Computed values

Compound  System  Theory  Remark  E_a for permeation (highest transition state on the easiest route through the glass vs. the free gas) [eV]  Diffusion barrier (highest point on the lowest-barrier path through the glass, relative to the lowest-energy site) [eV]
non-crystalline SiO2 of normal mass density from a bond-switching simulation  one Cl2 molecule, at one cell's bottleneck, in a ring of 8 Si and 8 O atoms, centred 2.08 Å from the nearest atom of the undisturbed glass, closest contact Cl to O 2.68 Å  r2SCAN on r2SCAN+rVV10 geometries  not checked against measurements; the glass is a bond-switching model  2.00  2.08